Simulation summary

fluorinated bixbyite Y2O3(111), with 9.3 F per nm², recoil ejection of O from the surface, O sitting 0.35 Å below the top atom, 3-fold coordinated to substrate Y, kicked straight out along the normal, lateral cell area 1.94 nm², 0 K / r2SCAN meta-GGA (remark: on a coarse k-mesh that may miss the band edges) / theoretical band-gap energy of the slab before the impulse is applied: 3.72 eV